| Formula | Symmetry | Theory | Result |
|---|---|---|---|
| FeNi3 | I4/mmm | r²SCAN | rigidity modulus 96.3 GPa; modulus of elasticity in tension 250 GPa; ν 0.30; mass per unit volume 8.88 g/cc; incompressibility K 210 GPa; universal anisotropy index A^U 0.81 |
| K3MgCl5 | I4/mcm | r2SCAN+rVV10 | me* 0.44 mₑ |